According to PBEsol, Al substituting for Zn (site 2 of 5) in CdZn5O6 in P3m1 (1 in 20) has a lattice parameter a of 3.258 Å, a unit-cell parameter c of 16.17 Å, an average bond length at the dopant site (4 nearest neighbors) of 1.811 Å and a relative change in volume per atom of -0.182 %.